formula, space group, system, functional, remark, result, experimental value
In4GaP5, Imm2, +1.5% uniaxial strain along [001], PET-OMat-S (machine-learned potential), -, volume per atom 25.4 Å3/atom, -
SnWS4, Imma, "+1.5% biaxial strain in the (001) plane, other dimensions held", GGA-PBE, -, average nearest-neighbor distance ⟨dNN⟩ 2.450 Å; shortest bond length from S to its first coordination sphere 2.376 Å; first-shell S bond distance (max.) 2.707 Å, -
WHfO4, "Cmmm, #65", (001) in-plane biaxial strain of -1.2%, LDA, -, D(E) averaged from about 0.2 eV below to about 0.2 eV above EF 0.761 states/eV per atom, -
Ba2ZrSnO6, "P4/mmm, #123", "uniaxial strain ∥ [001]: -3%, transverse dimensions constant", GGA-PBEsol, -, axial stress under uniaxial loading (tensile positive) -10.72 GPa, -
TiSb, "P63/mmc, #194", -, r2SCAN+rVV10, doubtful: it includes the strain energy of another functional's geometry, E_form -0.51 eV atom⁻¹, -
fluorite CaF2, -, (001) in-plane biaxial strain of -3%, GGA-PBEsol, -, ρ_calc 3.385 g/cc; average nearest-neighbor distance ⟨dNN⟩ 2.318 Å; shortest bond length from F to its first coordination sphere 2.318 Å; first-shell F bond distance (max.) 2.318 Å; strain perpendicular to the (001) plane 1.887 %, "unstrained CaF2 (CaF2 type, Fm-3m): density 3.18 g/cm³"
HfZr4N5, "C2/m, #12", -, MACE-MPA-0 (machine-learned potential), -, volume per atom 12.1 Å3/atom, -
MgZnO2, Cm, -1% uniaxial strain along [100], GGA-PBEsol, -, length of lattice vector a 11.59 Å; b lattice parameter 3.282 Å; cell length c 5.615 Å; ρ_calc 4.277 g/cc; average nearest-neighbor distance ⟨dNN⟩ 1.966 Å; shortest bond length from O to its first coordination sphere 1.961 Å, -